First-principles data

Calculations on an Y_{Zr}-N_{O} pair in HfZrO₄ (space group Pc, #7) (polar orthorhombic phase, Hf and Zr in alternate (001) planes, charge +1, spin 1/2, on the O site with 2 Hf and 1 Zr at a mean 2.11 Å, about C1 symmetry, nucleus: Hf with 6 O at 2.01 to 2.20 Å and 1 N at 2.16 Å, 2.16 Å from the atom with the most spin) with PBEsol on HSE06 geometries yield a net spin on the atom (in its Voronoi cell) of -0.010 electrons.